DFT results

1. Al3CoRhRu [No. 156], Al-site Fe (Fe_Al) (next to 6 Al, 3 Co, 2 Rh and 3 Ru), 1 out of 18: r2SCAN+rVV10 (remark: doubtful) D(E) averaged from about 0.4 eV below to about 0.4 eV above EF 0.228 states/eV per atom, spin polarisation in the vicinity of the Fermi level 1.77 %, net spin magnetic moment per cell 4.23 μ_B, largest on-site spin moment 3.234 μ_B
2. In6AlP3As4 [Cm], Sn substituting for As (site 4 of 4), 1 in 12: AM05 (remark: doubtful: it includes the strain energy of another functional's geometry) substitution energy 0.41 eV
3. MoNbTa4C3 [No. 156], neutral vacant Mo site (Va_Mo), 36 atoms/cell: PBEsol D(E) averaged from about 0.4 eV below to about 0.4 eV above EF 0.405 states/eV per atom
4. ordered In0.375Ga0.625As [No. 1], neutral vacant As site (Va_As) (site 8 of 8), 32 atoms/cell: r2SCAN average outward breathing displacement of the defect's nearest neighbours -0.212 Å, max. displacement of host atoms 0.887 Å
5. Ga4Mg7 [No. 187], Ga-site Sn (Sn_Ga) (11-fold site), 1 out of 12: TM (remark: doubtful: it includes the strain energy of another functional's geometry) substitution energy -0.07 eV
6. RhLaNP [No. 129]: PET-MAD-S 1.6 (machine-learned potential) lowest optical-branch frequency at the BZ center (negative for an imaginary mode) 98.36 cm⁻¹
7. Zr2CoPt3Si4 [P-4m2], neutral Zr vacancy, 40-atom cell: AM05 D(E) averaged from about 0.4 eV below to about 0.4 eV above EF 0.360 states/eV per atom, largest on-site spin moment 0.001 μ_B
8. (100) AlPdBaSi2 surface [No. 119], 4.3 Å thick film: PBEsol surface energy 0.95 J m-2
9. PrLiGe [No. 189]: PET-OMat-S (machine-learned potential) cell volume per atom 23.1 Å³ per atom
10. Fe2Co [I4/mmm]: r2SCAN D(E) averaged from about 0.4 eV below to about 0.4 eV above EF 0.374 states/eV per atom, spin polarisation in the vicinity of the Fermi level -31.29 %, largest on-site spin moment 2.950 μ_B
11. Mg2ScZn [P4mm]: r2SCAN-L (remark: doubtful: it includes the strain energy of another functional's geometry) formation energy from the elements -0.13 eV atom⁻¹
12. (100) LiNa2PSe4 surface [No. 82], 3.6 Å thick film: HSE06 surface energy 0.24 J m-2
13. Al2InIr3 [No. 123]: PET-MAD-S 1.6 (machine-learned potential) cell volume per atom 14.6 Å³ per atom
14. (010) ZnMg2O3 surface [No. 65], 6.4 Å thick film: r2SCAN+rVV10 E_vac − E_CBM 2.58 eV
15. (100) Hg3SSe2 surface [No. 36], 6.4 Å thick film: r2SCAN mean NN distance 2.590 Å, vertical distance between the film's topmost and bottommost nuclei 4.596 Å, shortest interatomic contact 2.580 Å
16. Sc2YN3 [No. 129]: r2SCAN unit-cell edge length a 3.302 Å, length of lattice vector c 13.89 Å, theoretical density 4.840 g/cm^3, mean NN distance 2.245 Å, shortest interatomic contact 2.198 Å
17. Zr4GaSi, (101) film, about 8 Å thick (on the ordered crystal's own axes), with Al for the outermost Ga: r2SCAN D(E) averaged from about 0.2 eV below to about 0.2 eV above EF 0.856 states/eV per atom
18. (110) PtSbSe surface [No. 31], 9.6 Å thick film: HSE06 work function Φ 4.77 eV
19. Rh3In [Pmmn]: PET-MAD-S 1.6 (machine-learned potential) cell volume per atom 15.0 Å³ per atom
20. (100) GaCuPt4 surface [No. 12], 5.5 Å thick film: r2SCAN computed bandgap energy 0.00 eV
21. InAg5F8 [No. 82], neutral native F interstitial (F_i), 28 atoms/cell: r2SCAN max. displacement of host atoms 1.131 Å
22. Co2MnGe [No. 225], Ge-site Mo (Mo_Ge), 1 out of 8: PBEsol unit-cell edge length a 5.679 Å, mean dopant-site bond length (CN = 8) 2.459 Å, lattice volume change on a per-atom basis 1.388 %
23. cobalt antimonate [No. 162], neutral vacant Sb site (Va_Sb), 27-atom supercell, elemental reference states: WC (remark: not the ground state) ΔEf 5.00 eV
24. (010) Ti2V2O7 surface [No. 2], 15.0 Å thick film: r2SCAN total magnetic moment per atom 0.36 Bohr magnetons per atom